When an F atom (in F2S; bonded to S; F-S 1.57 Å) of reacted SF6 (split into F2S (on N) and 4 × F (on Si)) on bare β-Si3N4(0001) (coverage 0.67 per nm²) is calculated with PBEsol ΔSCF on r2SCAN+rVV10 geometries (remark: not checked against measurements; the surface is metastable, as it has a lower form; other products may be lower), the F 1s core-level shift (CLS) from the line of F bound to S in gas-phase SF$_{6}$ is -2.00 eV.

When an F atom (bonded to Mo; accepting an H bond from O; one of 4 alike) of intact adsorbed MoF6 on hydroxylated (0001) slab of hexagonal La$_{2}$O$_{3}$ (OH coverage: 10.0 nm⁻²) (coverage 0.83 per nm²) is calculated with PBEsol ΔSCF on r2SCAN+rVV10 geometries (remark: not checked against measurements; one of several forms of this termination; the surface is metastable, as it has a lower form; a bond of the surface opens; a little less sure, as it converged slowly), the F 1s core-level shift (CLS) from the line of F bound to Mo in gas-phase MoF$_{6}$ is -4.54 eV.